{"formula": "inverse spinel Zn2SnO4", "sg": "Imma", "xc": "PBE0", "calculated direct band gap [eV]": 3.532}
{"formula": "HgCd2MgSeTe3", "sg": "No. 8", "xc": "AK13", "calculated direct band gap [eV]": 1.473}